## As2 Co6 Mg1 P2 (space group Amm2, No. 38)
r2SCAN results
elastic modulus c11: 275 GPa
elastic modulus c12: 128 GPa
elastic modulus c13: 113 GPa
elastic modulus c22: 318 GPa
elastic modulus c23: 116 GPa
elastic modulus c33: 304 GPa

## monoclinic NaSbS2 (space group C2/c, No. 15)
r2SCAN results
elastic modulus c11: 43.2 GPa
elastic modulus c12: 15.9 GPa
elastic modulus c13: 23.4 GPa
elastic modulus c22: 35.1 GPa
elastic modulus c23: 7.9 GPa
elastic modulus c33: 82.0 GPa

## Ga2 La1 Ni4 Zn1 (space group R-3m, No. 166)
r2SCAN results
elastic modulus c11: 183 GPa
elastic modulus c12: 133 GPa
elastic modulus c13: 63.7 GPa
elastic modulus c33: 185 GPa
elastic modulus c44: 31.2 GPa
elastic modulus c14: -10.1 GPa

## O6 Sc1 Sr2 W1 (space group P-1, No. 2)
r²SCAN+U results
elastic modulus c24: -18.0 GPa
elastic modulus c25: 0.3 GPa
elastic modulus c26: 14.6 GPa
elastic modulus c34: -10.2 GPa
elastic modulus c35: 2.2 GPa
elastic modulus c36: -47.9 GPa

## Cu2 Mg2 Sn2 Sr1 (space group R-3m, No. 166)
r2SCAN results
elastic modulus c11: 118 GPa
elastic modulus c12: 20.7 GPa
elastic modulus c13: 11.7 GPa
elastic modulus c33: 81.3 GPa
elastic modulus c44: 28.7 GPa
elastic modulus c14: 13.1 GPa

## YAgSe2 (space group P-3m1)
r2SCAN results
elastic modulus c11: 104 GPa
elastic modulus c12: 43.6 GPa
elastic modulus c13: 37.9 GPa
elastic modulus c33: 102 GPa
elastic modulus c44: 8.4 GPa
elastic modulus c14: 6.4 GPa

## Ba1 Mg2 Rh1 (space group Cmcm, No. 63)
r2SCAN results
elastic modulus c11: 68.8 GPa
elastic modulus c12: 22.9 GPa
elastic modulus c13: 35.3 GPa
elastic modulus c22: 50.6 GPa
elastic modulus c23: 17.2 GPa
elastic modulus c33: 55.9 GPa

## C4 O1 Ti5 (space group C2/m, No. 12)
r2SCAN results
elastic modulus c11: 509 GPa
elastic modulus c12: 126 GPa
elastic modulus c13: 131 GPa
elastic modulus c22: 525 GPa
elastic modulus c23: 125 GPa
elastic modulus c33: 501 GPa

## Pt1 Rh2 Sb1 (space group P4/mmm, No. 123)
r2SCAN results
elastic modulus c11: 333 GPa
elastic modulus c12: 160 GPa
elastic modulus c13: 174 GPa
elastic modulus c33: 330 GPa
elastic modulus c44: 103 GPa
elastic modulus c66: 83.8 GPa

## Al1 Cu3 (space group P4/mmm, No. 123)
r2SCAN results
elastic modulus c11: 167 GPa
elastic modulus c12: 152 GPa
elastic modulus c13: 138 GPa
elastic modulus c33: 174 GPa
elastic modulus c44: 98.4 GPa
elastic modulus c66: 104 GPa

## Ca6YS8 (space group Fm-3m)
r2SCAN results
elastic modulus c11: 110 GPa
elastic modulus c12: 23.8 GPa
elastic modulus c44: 20.8 GPa

## Al9 B1 O19 Si2 (space group Cm, No. 8)
r2SCAN results
elastic modulus c44: 111 GPa
elastic modulus c55: 82.1 GPa
elastic modulus c66: 81.8 GPa
elastic modulus c15: -13.7 GPa
elastic modulus c25: 1.9 GPa
elastic modulus c35: -9.8 GPa

## Ag3 F7 Ge1 (space group Cm, No. 8)
r2SCAN results
elastic modulus c46: -4.6 GPa

## Ca1 Ir4 Sr1 (space group F-43m, No. 216)
r2SCAN results
elastic modulus c11: 237 GPa
elastic modulus c12: 135 GPa
elastic modulus c44: 72.4 GPa

## Hf1 In3 Mg2 (space group Cmmm, No. 65)
r2SCAN results
elastic modulus c44: 46.2 GPa
elastic modulus c55: 49.4 GPa
elastic modulus c66: 41.3 GPa

## Cr1 F6 In2 (space group P-1, No. 2)
r²SCAN+U results
elastic modulus c44: 23.3 GPa
elastic modulus c55: 26.4 GPa
elastic modulus c66: 18.5 GPa
elastic modulus c14: -1.6 GPa
elastic modulus c15: -7.0 GPa
elastic modulus c16: -9.9 GPa

## Cl3 Cs1 Mg1 (space group P63/mmc, No. 194)
r²SCAN+rVV10 results
elastic modulus c11: 36.9 GPa
elastic modulus c12: 12.7 GPa
elastic modulus c13: 5.8 GPa
elastic modulus c33: 63.2 GPa
elastic modulus c44: 5.0 GPa

## KLiMgS2 (space group I-4m2)
r2SCAN results
elastic modulus c11: 74.0 GPa
elastic modulus c12: 7.7 GPa
elastic modulus c13: 11.8 GPa
elastic modulus c33: 47.8 GPa
elastic modulus c44: 3.7 GPa
elastic modulus c66: 22.9 GPa

## Si1 Zn1 Zr2 (space group P21/m, No. 11)
r2SCAN results
elastic modulus c46: 21.3 GPa

## C4H12F3FeN2O4S (space group P-1)
r²SCAN+rVV10 results
elastic modulus c45: -0.1 GPa
elastic modulus c46: 0.9 GPa
elastic modulus c56: 0.3 GPa

## S4 Sb1 Ti1 (space group P2/m, No. 10)
r²SCAN+rVV10 results
elastic modulus c11: 153 GPa
elastic modulus c12: 36.6 GPa
elastic modulus c13: 12.4 GPa
elastic modulus c22: 127 GPa
elastic modulus c23: 9.0 GPa
elastic modulus c33: 31.1 GPa

## Ca2 Fe3 La1 O8 (space group Pmc21, No. 26)
r²SCAN+U results
elastic modulus c11: 226 GPa
elastic modulus c12: 119 GPa
elastic modulus c13: 94.6 GPa
elastic modulus c22: 258 GPa
elastic modulus c23: 103 GPa
elastic modulus c33: 231 GPa

## Al6 Hf2 Si1 (space group C2/m, No. 12)
r2SCAN results
elastic modulus c46: 2.7 GPa

## Pt1 S2 Te3 Y6 (space group C2/m, No. 12)
r²SCAN+rVV10 results
elastic modulus c46: 16.8 GPa